First-principles data

Formula	Space group	System	Method	Remark	Result
chlorine-covered (111) surface of silicon	-	reaction P(SiH3)3(g) + Cl* → P(SiH3)2* + SiH3Cl(g) (exchange with a surface group; the two bonds swap partners) at a surface Si atom, simulation cell of area 1.15 nm²	HSE06-D3(BJ)//r2SCAN+rVV10	its k-points omit Γ, so the gap may be too wide	energy of the slab's lowest unoccupied state relative to the vacuum level after reaction and removal of any gas-phase product -4.47 eV
reaction Mo(N(CH3)2)4(NH)* → Mo(N(CH3)2)4* + NH* on Mo/N-terminated β-Mo2N(001)	-	-	harmonic transition-state theory on rev-vdW-DF2	this method missed its lab check on barriers	log10 k_fwd (s⁻¹) at 200 °C 0.8; log10 k_fwd (s⁻¹) at 300 °C 2.9; log10 k_fwd (s⁻¹) at 400 °C 4.4; log10 of the reverse reaction rate per site in s⁻¹ at unit coverages and 300 °C 4.7
Al(CH3)3 adsorbed on Al-terminated θ-CuAl2(001) precovered with 1.6 dmap per nm²	-	1.83 nm² cell, dmap: 1-dimethylamino-2-propoxide	rev-vdW-DF2	-	adsorbate net charge from Bader charge analysis -0.29 e; adsorbate-induced work function change 0.68 eV; largest harmonic frequency of the adsorbed species 2988 cm⁻¹
the aqueous cleavage of the Si-N bond of Si(NH2)3-NH2 (a cluster model of silicon nitride) by HF with acetic acid	-	3 further explicit waters, etchant at 1 mol/L, its parts already together, associative path	LC-ωPBE-D3(BJ)/SMD//B3LYP-D4	this method missed its lab check; the change with temperature is unreliable; ωB97M-V's Si-N barriers are far below those from measured etch rates	decadic logarithm of the Eyring–Polanyi rate per bond in s⁻¹ at 80 °C with the pre-formed etchant complex at 1 mol dm⁻³ 6.4
polar orthorhombic (Pca21) Hf₀.₅Zr₀.₅O₂ with La on 6.25% of the cation sites and compensating vacancies on 1.56% of the O sites	-	coherent with the (111) plane of the polar phase at +2% biaxial strain, in its own most stable orientation, one SQS supercell (Hf₁₅Zr₁₅La₂O₆₃)	HSE06 on r2SCAN+rVV10 geometries	not checked against measurements	highest occupied state relative to that of the polar Pca2_1 film (anion alignment) 0.00 eV; ΔEC relative to the polar Pca21 film (aligned at the anions) 0.00 eV
wurtzite GaN with In on 8.33% of the cation sites	-	(0001) film at +2% biaxial strain, one quasi-random Ga44In4N48 cell	r2SCAN	the same calculation in r2SCAN+rVV10 missed its lab check	high-frequency dielectric constant perpendicular to the c axis 5.74; high-frequency dielectric constant parallel to the c axis 5.75
bare NiAl(110)	-	C atom (bonded to 3 H and C) of intact adsorbed acetic acid, coverage 1.08 per nm²	r2SCAN ΔSCF on r2SCAN+rVV10 geometries	not checked against measurements; at best metastable, as a reacted form is lower	initial-state component of the C 1s binding-energy shift with respect to C bonded to 3 H and another C in the free AcOH molecule (vacuum-referenced by adding the adsorbate-free surface's work function) 1.41 eV
the reaction NH3* → NH2* + H* on Rh(111) precovered with 7.9 NH per nm²	-	1.01 nm² cell	r2SCAN+rVV10//rev-vdW-DF2	not checked against measurements; the layer rearranges into a higher form than its reference, and a lower one may exist; the slab's lower magnetic state isn't used	reaction energy with each species adsorbed separately 0.57 eV
an isolated pair of neutral Na and S atoms	-	lowest electronic state found, relative to the separate atoms	scalar-relativistic PBE0	not checked against measurements	E_int at R = 0.4 Å 849.1 eV; E_int at R = 0.45 Å 650.9 eV; E_int at R = 0.5 Å 502.2 eV; E_int at R = 0.6 Å 283.2 eV; E_int at R = 0.7 Å 163.8 eV; E_int at R = 0.8 Å 99.18 eV
dissociation of adsorbed CNH₂ into adsorbed CNH and H on the N/Ti-terminated TiN(100) surface	-	-	rev-vdW-DF2	not checked against measurements	reaction energy with each species adsorbed separately 0.28 eV
monoclinic ZrO2	P21/c	Al on Zr's site next to interstitial H, in its lowest form at each charge	HSE06	it may have changed its form; not checked against measurements	strain-induced shift in formation energy under +2% in-plane biaxial strain on (001), charge state q = 0 195 meV
gaseous GaH2(NMe3)	-	name: dihydrido(trimethylamine)gallium	ωB97M-V without VV10//ωB97X-D3(BJ)	not checked against measurements	isotropic static electronic polarizability 13.6 Å3